First-principles data

At the DD-RSH-CAM level, a Zr substitutional on Ce (Zr_Ce) in fluorite CeO2 shows a d_min(Zr–O), q = +3 of 2.03 angstrom, a displacement of Zr from the lattice site in charge state +3 of 0.42 angstrom, a d_min(Zr–O), q = +2 of 2.07 angstrom, a displacement of Zr from the lattice site in charge state +2 of 0.38 angstrom, a d_min(Zr–O), q = 0 of 2.27 angstrom and a displacement of Zr from the lattice site in charge state 0 of 0.01 angstrom.